compound & symmetry & system & functional & remark & result \\
\hline
Ga2Te3 & Cc, No. 9 & point defect Ga_{i}, in the growth that favours it most & r2SCAN+rVV10 with HSE06 band edges & - & defect formation energy of the +3 charge state for EF at the valence band edge 0.54 eV; defect formation energy of the +2 charge state for EF at the valence band edge 1.05 eV; defect formation energy of the +1 charge state for EF at the valence band edge 1.16 eV; defect formation energy of the 0 charge state for EF at the valence band edge 2.49 eV; defect formation energy of the -1 charge state for EF at the valence band edge 3.83 eV \\
kyanite (Al2SiO5) & P-1 & P on Si's site, site 2i at 0.21 0.7 0.07 & HSE06 hybrid DFT & - & (+1/-1) defect level above the top of the valence band 6.17 eV; (+1/-1) defect level below the bottom of the conduction band 1.54 eV; (-1/-3) defect level above the top of the valence band 7.18 eV; (-1/-3) defect level below the bottom of the conduction band 0.54 eV \\
gamma-BiB3O6 & - & point defect H_{i} & r2SCAN with HSE06 band edges & - & zero-phonon line for hole capture in charge state -1 3.55 eV; relaxation energy for hole capture in charge state -1 2.15 eV; mean phonon energy ħω for hole capture at q = -1 63 meV; lower-bound Huang-Rhys factor for capture of a hole by the defect with charge -1 34.0; classical barrier ΔEb for non-radiative hole capture in the -1 charge state 0.23 eV; vertical emission energy for radiative hole capture by the -1 state 1.40 eV \\
Nb2PdSe2S4 & C2/m, No. 12 & (40-1) slab, outermost layer Se, subsurface S, Nb, S and Pd & r2SCAN+rVV10 & - & out-of-plane displacement of outer selenium atoms (positive away from the slab centre) -0.92 angstrom \\
Co21Sn2B6 & Fm-3m, No. 225 & neutral point defect V_{Co}, site 32f at 0.39 0.39 0.39, Co-rich & r2SCAN meta-GGA & - & formation enthalpy 1.0 eV \\
Ba4SrAu3 & Cc & (100) surface, ending in half a plane of Ba over Au & r2SCAN meta-GGA & - & workfunction 2.4 eV \\
BaAuSn3 & I4mm, No. 107 & neutral point defect V_{Sn}, site 4b at 0 0.5 0.25, Sn-rich & r2SCAN meta-GGA & - & formation energy of the unrelaxed defect 0.98 eV \\
YAg2GaS4 & P1, No. 1 & point defect V_{Ag}, site 1a at 0.22 0.94 0.44 & DD-RSH-CAM & further charges may be stable & (+1/0) defect level above the top of the valence band 0.10 eV; (+1/0) defect level below the bottom of the conduction band 2.10 eV; (0/-1) defect level above the top of the valence band 0.61 eV; (0/-1) defect level below the bottom of the conduction band 1.60 eV \\